Computed values

PBE run on BaHfN2(11-20) surface (R3m), 3.6 Å film finished: ionization energy = 3.15 eV
optB86b-vdW run on C15 HfW2 (Fd-3m), Zr substituting for Hf, 1 in 8 finished: density of electronic states g(E) within roughly 0.4 eV on either side of the Fermi level = 0.456 states/eV per atom
PBEsol run on Hf2ZrNbO8 (Amm2), neutral Zr on the Hf site, 24-atom cell (remark: doubtful) finished: density of electronic states g(E) within roughly 0.4 eV on either side of the Fermi level = 0.304 states/eV per atom
PBE run on HfTiS4(010) surface (Pc), 12.4 Å film finished: ionization energy = 6.19 eV
MS2 run on zinc blende aluminum arsenide(110) surface, 18.1 Å film finished: ionization energy = 5.64 eV [measured: AlAs (F-43m): ionisation energy = 6 eV]
PBEsol run on A-type lutetium(III) oxide(0001) surface, 17.3 Å film finished: ionization energy = 6.51 eV
PW91 run on γ′-NbCo3, neutral Co on the Nb site, 32-atom cell (remark: doubtful) finished: density of electronic states g(E) within roughly 0.4 eV on either side of the Fermi level = 1.213 states/eV per atom, spin polarization near EF = -3.32 %
RPBE run on Ti2AlAs(100) surface (Imm2), 6.9 Å film finished: work function Φ = 3.23 eV